[HSE06] Ti on the Si site near the interface of Si4O5N2 on Si(001), 3.1 Å into the Si from interface 1 (remark: one site in one model): ε(0/-1) − E_VBM, Si = 0.87 eV
[HISS] Si vacancy near the HfO2/Si(001) interface, 1.7 Å into the Si from interface 1, the upper (001) face of Si against HfO2, at a site bonded to 4 Si (remark: one site in one model; one charge is only metastable; the defect moves or rebonds away from this site; includes a wider rearrangement of the stack; the carrier is trapped on other atoms nearby; not converged with the cell's size; the same calculation in HSE06 missed its lab check): ε(0/-2) − E_VBM, Si = 1.81 eV
[HSE06] interstitial B near the interface of HfO2/SiO2 on Si(001) (model 2), 0.0 Å into the amorphous SiO2 from interface 3, the second interface of SiO2 with HfO2, bonded to 2 O at charge +3, bonded to 2 Hf + 1 O at charge -1 (remark: one site in one model; one charge is only metastable; includes a wider rearrangement of the stack; the defect moves or rebonds away from this site; not converged with the cell's size; its depth differs with its charge; this method missed its lab check): ε(+1/0) − E_VBM, Si = 3.39 eV, depth of the (+1/0) transition level below the Si conduction band edge = -2.27 eV, E(+1/0) − E_V, with E_V of amorphous HfO2 = 6.14 eV, depth of the (+1/0) defect level below the conduction band edge of amorphous HfO2 = -0.58 eV, E(+1/0) − E_V, with E_V of amorphous SiO2 = 6.98 eV, depth of the (+1/0) defect level below the conduction band edge of amorphous SiO2 = 0.50 eV
[TASK] Si2N2O/Si(001), Si dangling bond (backed by three Si, a centre of the Pb family) with N in place of the Si near the interface, 0.9 Å into the Si from interface 1 (remark: one site in one model; the same calculation in HSE06 missed its lab check): ε(0/-1) − E_VBM, Si = 0.43 eV
[r2SCAN] B on Si's site with added H near the SiO2/Si(001) interface, model 3, 3.5 Å into the Si from interface 1 (remark: one site in one model; one charge is only metastable; its depth differs with its charge; the same calculation in HSE06 missed its lab check): ε(-1/-2) − E_VBM, Si = 1.19 eV
[HISS] Si vacancy containing added H near the interface of Si3N4 with the (001) face of Si, 3.8 Å into the Si from interface 1 (remark: one site in one model; one charge is only metastable; a broken-symmetry spin state; the same calculation in HSE06 missed its lab check): ε(-1/-2) − E_VBM, Si = 1.45 eV
[r2SCAN] a Si vacancy near the interface of ZrO2/SiO2 on Si(001), 7.2 Å into the Si from interface 1, the upper (001) face of Si against SiO2, at a site bonded to 4 Si (remark: one site in one model; the defect moves or rebonds away from this site; not converged with the cell's size; the same calculation in HSE06 missed its lab check): ε(-1/-2) − E_VBM, Si = 0.56 eV
[HISS] O-vacancy center plus extra N in the near-interface region of the Al2O3/Si(001) structure, 0.2 Å into the amorphous Al2O3 from interface 1, the upper (001) face of Si against Al2O3 (remark: one site in one model; the same calculation in HSE06 missed its lab check): ε(0/-1) − E_VBM, Si = 0.18 eV
[HSE06] interstitial H near the interfaces of the Hf0.5Zr0.5O2/SiO2/Si(001) structure, 0.7 Å into the amorphous SiO2 from interface 1, the upper (001) face of Si against SiO2, bonded to 2 Si at charge +1, bonded to 1 Si at charge -1 (remark: one site in one model; a metastable level; its rebonding leaves an atom further out short of a bond; not converged with the cell's size; its depth differs with its charge; this method missed its lab check): ε(0/-1) − E_VBM, Si = 0.69 eV, depth of the (0/-1) transition level below the Si conduction band edge = 0.43 eV, E(0/-1) − E_V, with E_V of amorphous SiO2 = 4.61 eV, depth of the (0/-1) defect level below the conduction band edge of amorphous SiO2 = 2.87 eV, E(0/-1) − E_V, with E_V of amorphous Hf0.5Zr0.5O2 = 3.80 eV, depth of the (0/-1) defect level below the conduction band edge of amorphous Hf0.5Zr0.5O2 = 1.51 eV